Computed values

Crystal  Space group  Functional  Remark  Result
cubic tantalum germanide TaGe  #225  AM05  -  bulk modulus 165 GPa
CaMnCl4 (calcium manganese chloride)  #10  r2SCAN+rVV10  -  net moment 0.83 μB/atom
tetragonal ordered HgS$_{0.75}$Se$_{0.25}$  #115  PBEsol  without LO-TO splitting  top optical phonon 261 cm-1
trigonal magnesium zinc oxide MgZn$_{2}$O$_{3}$  #156  PBEsol  without LO-TO splitting  top optical phonon 582 cm-1